Computed values

Crystal, Symmetry, Theory, Computed smallest valence-to-conduction band separation at the same k-point [eV]
Bi8IrO15, P1, HSE06 hybrid DFT, 1.28